Ba6HfO8 (space group No. 225) by r2SCAN -> mean atomic volume 20.8 Å^3/atom
Pt3Ga2Al4 (space group No. 164) by r2SCAN -> magnetic moment 0.00 μ_B/atom
Mg2IrTcO6 (space group No. 7), double counting: following, bands: r2scan, kelvin: 600 by r2SCAN+DMFT at 600 K (remark: with mostly assumed scattering) -> DMFT power factor in the paramagnetic state at 600 K 2.2 μW/(cm K²), κ_e(600 K) from paramagnetic DMFT 4.1 W/m-K
Y8Cu7MgO20 (space group No. 1) by r2SCAN+U (remark: the magnetic order is undecided) -> magnetic moment 0.03 μ_B/atom
KNaTaNbO4 (space group P3m1), temperature: 300 by Boltzmann equation in PET-MAD, on a structure that the potential relaxed and DFT didn't -> off-diagonal share of the lattice thermal conductivity at 300 K in an MLIP-based BTE calculation 0.52 %, Γ_4ph/Γ_total of heat-carrying modes (300 K, BTE, ML potential) 10.1 %, phonon mean-free-path at a normalised accumulated thermal conductivity of 0.5 at 300 K (Peierls–Boltzmann equation, ML interatomic potential) 42.5 nm, phonon thermal conductivity along a at 300 K from the BTE with MLIP force constants 33.40 W/m-K, MLIP-based phonon thermal conductivity in the b direction at 300 K from Boltzmann transport theory 33.40 W/m-K, c-axis lattice thermal conductivity at 300 K from the Boltzmann transport equation with a machine-learned potential 4.41 W/m-K
Be2Si2C3 (space group No. 137) by G₀W₀@r2SCAN, with spin-orbit coupling where it matters, at 300 K -> G0W0 hole density-of-states effective mass 3.62 m_e
Ca2Tm6CP6 (space group No. 225) by r2SCAN -> modulus of rigidity 51 GPa, modulus of elasticity 126 GPa
Fe2Rh (space group I4/mmm), (213) surface by r2SCAN -> E_vac − E_F 4.23 eV
platinum digermanide (space group No. 58) by r2SCAN -> transport spin polarisation P_t (negative for minority spin) 0.00 %, minimum plasma frequency over all directions 3.89 eV, largest principal value of the plasma frequency tensor 5.15 eV, ρλ figure of merit 16.9 10⁻¹⁶ Ω m², product of bulk resistivity and mean free path along the most favourable axis 13.6 10⁻¹⁶ Ω m², resistivity–mean free path product along the least favorable axis 19.7 10⁻¹⁶ Ω m²
Zr2Nb4In (space group No. 65) by r2SCAN+rVV10 -> formation energy from the elements -0.07 eV/atom
tolovkite (IrSbS) (space group P213) by r2SCAN+rVV10 -> crystallographic density D_x 10.37 g/cm^3, formation energy with respect to competing phases -119 meV per atom, E_coh 5.09 eV/atom [experiment: density = 10.5 g/cm³ (tolovkite, calculated from X-ray cell)]
Sm2Hg2W3O12(SO4) (space group No. 1) by HSE06 (remark: 4f levels left out) -> computed E_g 4.10 eV
Ba3Y2O6 (space group No. 139) by DD-r2SCANH with spin-orbit coupling -> DD-r²SCANH direct–fundamental gap difference E_g,dir − E_g 0.00 eV
HfBeSi (space group P63/mmc), (10-12) surface by r2SCAN -> surface energy σ 2.07 J m-2
Fe2OsTe6 (space group No. 162), temperature: 300 by r2SCAN -> phonon thermal conductivity along the c axis at 300 K from r2SCAN Boltzmann transport calculations 12.17 W/m-K, increase in κ_L from natural abundance to isotopically pure at 300 K in r2SCAN 7.4 %
HfNb2CN2 (space group P-3m1) by r2SCAN -> crystallographic density D_x 9.93 g/cm^3, formation energy with respect to competing phases 62 meV per atom, E_coh 7.32 eV/atom, total DOS at the Fermi energy 0.36 per eV per atom
LaOSe (space group Cmce), (310) surface by r2SCAN -> surface energy σ 0.66 J m-2
GaGe2SbTe6 (space group No. 1) by Boltzmann equation in r2SCAN+rVV10 -> wave-like tunneling fraction of the lattice thermal conductivity at 300 K from the Boltzmann transport equation with r2SCAN 13.00 %, ratio of maximum to minimum directional lattice thermal conductivity at 300 K from the Boltzmann transport equation with the r2SCAN functional 1.20, lattice thermal conductivity along the least conductive direction at 300 K (BTE, r2SCAN) 0.56 W/m-K, average frequency-normalised phonon linewidth at 300 K (Boltzmann transport, r2SCAN) 2.70 %, mean κ_lat at T = 300 K obtained by solving the phonon Boltzmann equation with r2SCAN force constants 0.63 W/m-K
SrLaAgTe3 (space group No. 62) by HSE06 -> computed E_g 1.61 eV
Be2ZrGeN4 (space group No. 121) by DD-RSH-CAM with spin-orbit coupling -> computed E_g 4.33 eV
Ti3In (space group No. 139) by r2SCAN -> modulus of rigidity 59 GPa, modulus of elasticity 148 GPa
ordered Mg0.5Zn0.5Te (space group No. 122) by QSGW -> computed E_g 3.65 eV
AgHg2GaS4 (space group No. 31), bands: hse06, direction: fastest, kelvin: 300, field: 100, length: 50 by ensemble Monte Carlo (on r2SCAN's valleys corrected by HSE06) -> average electron transit velocity for the first 50 nm traveled in a 100 kV/cm field 3.31 10⁷ cm/s, electron drift mobility in the field direction from Monte Carlo simulation 730 cm2/V·s
AgInTe2 (space group Pna21), temperature: 300 by Boltzmann equation in r2SCAN+rVV10 -> mean κ_lat at T = 300 K obtained by solving the phonon Boltzmann equation with r2SCAN force constants 1.23 W/m-K, lattice thermal conductivity along the least conductive direction at 300 K (BTE, r2SCAN) 1.16 W/m-K, ratio of maximum to minimum directional lattice thermal conductivity at 300 K from the Boltzmann transport equation with the r2SCAN functional 1.14, average frequency-normalised phonon linewidth at 300 K (Boltzmann transport, r2SCAN) 5.30 %, wave-like tunneling fraction of the lattice thermal conductivity at 300 K from the Boltzmann transport equation with r2SCAN 8.00 % [experiment: AgInTe2 (chalcopyrite, I-42d): thermal conductivity = 0.8 W/(m K) (polycrystal, total thermal conductivity)]